DFT results

- non-polar orthorhombic (Pbcn) HfO2 with Sc on 6.25% of the cation sites and W on 3.12% of the cation sites, stress-free, one quasi-random Hf29Sc2WO64 cell: PBEsol (remark: not checked against measurements) computed band gap (counting any defect levels) 3.08 eV
- GdScO3 with the perovskite structure, (110) film, 0% epitaxial strain, P-1 structure: DD-PBE0 on r2SCAN+rVV10 geometries (remark: not checked against measurements; 4f levels left out) computed band gap 6.55 eV
- tetragonal (P42/nmc) Hf0.5Zr0.5O2 with La on 6.25% of the cation sites and W on 3.12% of the cation sites, stress-free, one quasi-random Zr15Hf14La2WO64 cell: r2SCAN+rVV10 (remark: not checked against measurements) computed band gap (counting any defect levels) 3.24 eV
- wurtzite GaN co-doped with Sr (4.17% of cation sites) and Si (4.17% of cation sites), stress-free, Ga44Sr2Si2N48 SQS supercell, one configuration: HSE06 on r2SCAN+rVV10 geometries (remark: this method missed its lab check) computed band gap (counting any defect levels) 2.96 eV
- antimony-doped zinc blende GaN, 16.7 at.% on the cation sublattice, stress-free, Ga40Sb8N48 SQS supercell, one configuration: LDA (remark: the same calculation in HSE06 missed its lab check) computed band gap (counting any defect levels) 0.49 eV
- monoclinic P21/c HfO2 with 12.5% cation-site Al doping and 3.12% of O sites vacant for charge compensation, εxx = εyy = 0% referred to the polar phase's (001) plane, this phase's own lowest-energy orientation, one SQS realization, Hf28Al4O62: LDA (remark: not checked against measurements) computed band gap (counting any defect levels) 3.88 eV
- antipolar orthorhombic (Pbca) Hf0.5Zr0.5O2 with Al on 6.25% of the cation sites and Cl on 3.12% of the anion sites, stress-free, one quasi-random Hf15Zr15Al2O62Cl2 cell: HSE06 on r2SCAN+rVV10 geometries (remark: not checked against measurements) computed band gap (counting any defect levels) 5.37 eV
- AlN in the flat-layer P6_3/mmc-type hexagonal structure (planarity imposed), with Mg on 8.33% and Hf on 8.33% of cation sites, film constrained in plane to the (0001) net of the wurtzite phase, equibiaxial strain -3%, alloy modeled by one Al40Mg4Hf4N48 SQS: r2SCAN (remark: the same calculation in HSE06 missed its lab check) computed band gap (counting any defect levels) 2.58 eV
- Pca2₁ Hf0.5Zr0.5O2 with 6.25% Tb on cation sites, compensated by vacancies on 1.56% of O sites, stress-free, Hf15Zr15Tb2O63 SQS supercell, one configuration: r2SCAN+rVV10 (remark: not checked against measurements; 4f levels left out) computed band gap (counting any defect levels) 3.77 eV
- non-polar orthorhombic (Pbcn) HfO2 with La on 12.5% of the cation sites and compensating vacancies on 3.12% of the O sites, with the dopants filling adjacent cation planes in turn, normal to the polar phase's b axis, no applied stress or strain, modeled with a Hf28La4O62 cell: HSE06 on r2SCAN+rVV10 geometries (remark: not checked against measurements) computed band gap (counting any defect levels) 5.36 eV
- ZrO2, polar orthorhombic Pca21 structure, O sublattice 3.12% vacant with no charge compensation, epitaxially constrained to the polar phase's +2% biaxially strained (001) plane, in its own most stable orientation, Zr32O62 cell: HSE06 on r2SCAN+rVV10 geometries (remark: not checked against measurements) computed band gap (counting any defect levels) 2.14 eV
- a 6-layer stack of WS2 in AbA CaC AbA CaC AbA BcB stacking, sites lettered from the bottom, anions in capitals: HSE06 on r2SCAN+rVV10 geometries (remark: not checked against measurements) computed band gap 1.67 eV
- hexagonal wurtzite ZnO with 2.08% anion-site Se doping, Zn48O47Se cell at zero stress, most favorable ferroelectric switching path found without constraints in 48 formula units: HSE06 on r2SCAN+rVV10 geometries computed band gap (at the transition state) 2.34 eV
- zinc blende Al0.67Sc0.33N with Mg on 4.17% of the cation sites and Hf on 4.17% of the cation sites, stress-free, one quasi-random Al28Sc16Hf2Mg2N48 cell: HSE06 on r2SCAN+rVV10 geometries (remark: this method missed its lab check) computed band gap (counting any defect levels) 3.64 eV
- perovskite BaZrO3 with 2 substitutional Ga_Zr and 1 V_O in 8 formula units, putative ground state (lowest found), stress-free, Amm2: DD-PBE0 on r2SCAN+rVV10 geometries (remark: not checked against measurements; its symmetry isn't settled) computed band gap 4.70 eV
- monoclinic P21/c ZrO2 with 12.5% cation-site Tm doping and 3.12% of O sites vacant for charge compensation, stress-free, Zr28Tm4O62 SQS supercell, one configuration: HSE06 on r2SCAN+rVV10 geometries (remark: not checked against measurements; 4f levels left out) computed band gap (counting any defect levels) 5.21 eV
- Y:HfO2 in the antipolar Pbca phase, 6.25 cation% Y, with compensating V_O on 1.56% of O sites, εxx = εyy = -2% referred to the polar phase's (111) plane, this phase's own lowest-energy orientation, one SQS realization, Hf30Y2O63: HSE06 on r2SCAN+rVV10 geometries (remark: not checked against measurements) computed band gap (counting any defect levels) 5.49 eV
- non-polar orthorhombic (Pbcn) HfO2 with Se on 1.56% of the anion sites, no applied stress or strain, modeled with a Hf32O63Se cell: HSE06 on r2SCAN+rVV10 geometries (remark: not checked against measurements) computed band gap (counting any defect levels) 4.92 eV
- wurtzite AlN co-doped with Sr (12.5% of cation sites) and Zr (12.5% of cation sites), stress-free, Al36Sr6Zr6N48 SQS supercell, one configuration: r2SCAN+rVV10 (remark: the same calculation in HSE06 missed its lab check) computed band gap (counting any defect levels) 1.47 eV
- Al,Nb co-doped antipolar orthorhombic Pbca HfO2 with 6.25% Al and 6.25% Nb on the cation sites, εxx = εyy = -2% referred to the polar phase's (001) plane, this phase's own lowest-energy orientation, one SQS realization, Hf28Al2Nb2O64: LDA (remark: not checked against measurements) computed band gap (counting any defect levels) 3.08 eV
- wurtzite AlN with Ga on 16.7% of the cation sites and Gd on 16.7% of the cation sites, stress-free, one quasi-random Al32Ga8Gd8N48 cell, uniform polarization reversal through the layered hexagonal structure: HSE06 on r2SCAN+rVV10 geometries (remark: 4f levels left out) computed band gap (at the transition state) 2.96 eV
- In/Y co-doped rocksalt AlN with 16.7% In and 16.7% Y on the cation sites, stress-free, Al32In8Y8N48 SQS supercell, one configuration: HSE06 on r2SCAN+rVV10 geometries (remark: this method missed its lab check) computed band gap (counting any defect levels) 3.60 eV
- antipolar orthorhombic (Pbca) HfO2 with Ga on 9.38% of the cation sites and P on 9.38% of the cation sites, stress-free, one quasi-random Hf26Ga3P3O64 cell: PBEsol (remark: not checked against measurements) computed band gap (counting any defect levels) 3.47 eV
- Pca2₁ HfO2 with 6.25% La on cation sites, compensated by vacancies on 1.56% of O sites, (111) film, +1% biaxial strain, Hf30La2O63 SQS cell, homogeneous polarization switching with polar and spacer layers interchanged: HSE06 on r2SCAN+rVV10 geometries computed band gap (at the transition state) 5.22 eV